Calculated properties

| Crystal | Space group | Theory | Remark | Formation energy [eV per atom] |
|---|---|---|---|---|
| intermetallic Zr₃Co₂PdAl₃ | No. 189 | DFT (LDA) | doubtful: it includes the strain energy of another functional's geometry | -0.68 |
| intermetallic Ta₂Ru₅Rh | No. 38 | DFT-PBEsol | - | -0.24 |
| Ca₂Pd₂TeSeO₁₂ | No. 5 | DFT-r2SCAN | - | -1.41 |
| strontium aluminum indium oxide (Sr₆AlInO₂) | No. 225 | DFT-PBEsol | - | -1.27 |
| strontium lead silicide (SrPbSi) | No. 62 | DFT-PBEsol | - | -0.25 |
| double perovskite Ba₂ScTaO₆ | No. 225 | MACE-MPA-0 (machine-learned potential) | - | -3.34 |
| intermetallic Ru₅Rh₃Co₄ | No. 156 | DFT-r2SCAN | doubtful | 0.07 |
| zirconium titanium nickel germanide (ZrTiNi₂Ge₂) | No. 160 | MACE-MPA-0 (machine-learned potential) | - | -0.68 |
| intermetallic TaV₃Pt₄ | No. 42 | RPA@r2SCAN | - | -0.64 |
| intermetallic TiTaCo₂Al₄ | No. 99 | DFT-HSE06 | - | -0.23 |
| Mg₄SiGeO₈ | No. 216 | DFT-HSE06 | - | -2.69 |
| ScSbO₄ | No. 14 | AM05 | doubtful: it includes the strain energy of another functional's geometry | -2.28 |
| intermetallic Ba₃Ag₄In₂ | No. 12 | DFT-r2SCAN | - | -0.35 |
| CsLiCu2Br4 | I222 | DFT-HSE06 | - | -1.21 |
| Ni₆Ge₂Si | No. 189 | DFT-PBEsol | - | -0.45 |
| Ti₂CrCN₂ | No. 107 | DFT (LDA) | not the ground state; doubtful: it includes the strain energy of another functional's geometry | -1.36 |
| intermetallic Hf₄Fe | No. 87 | r2SCAN+rVV10 | doubtful: it includes the strain energy of another functional's geometry | 0.00 |
| yttrium tantalum selenide (YTaSe₄) | No. 15 | MACE-MPA-0 (machine-learned potential) | - | -1.07 |
| BaCa2Sn | Cmcm | PET-OMAD-S (machine-learned potential) | - | -0.49 |
| Ag₂GeSTe₂ | No. 36 | PET-OMat-S (machine-learned potential) | - | -0.11 |
| BaZnO₂ (barium zincate) | No. 63 | optB88-vdW | - | -2.33 |
| Na₃Ba₃SbBi₂ | No. 189 | DFT-HSE06 | - | -0.94 |
| gersdorffite-Pca21 (nickel arsenic sulfide) | - | BEEF-vdW | doubtful: it includes the strain energy of another functional's geometry | -0.30 |
| SrMg2AsP | Cmmm | DFT (LDA) | doubtful: it includes the strain energy of another functional's geometry | -0.87 |
| CaAu2Al | Pnma | DFT-r2SCAN | - | -0.74 |
| titanium molybdenum niobium selenide (TiMo₂NbSe₈) | No. 25 | optB88-vdW | doubtful: it includes the strain energy of another functional's geometry | -0.81 |
| intermetallic PtAuBi₂ | No. 166 | WC | doubtful: it includes the strain energy of another functional's geometry | -0.10 |
| CaGa4 | C2/m | DFT-HSE06 | doubtful: it includes the strain energy of another functional's geometry | -0.39 |
| calcium scandium aluminum selenide (Ca₂Sc₂AlSe₆) | No. 12 | DFT-PBEsol | - | -1.61 |
| intermetallic Ta₂CrRu₃ | No. 166 | mBEEF | doubtful: it includes the strain energy of another functional's geometry | -0.10 |
| ZrTi3Nb2Sb2 | I4mm | N12 | - | -0.43 |
| Cd3Zn2SeTe2S2 | Pm | DFT-PBEsol | - | -0.49 |